Calculated properties

crystal & space group & case & method & remark & highest zone-center phonon frequency [cm⁻¹] \\
\hline
orthorhombic TlLiCl$_{2}$ & Cmcm & -1.5% biaxial strain parallel to (010) & r²SCAN & without LO-TO splitting & 382 \\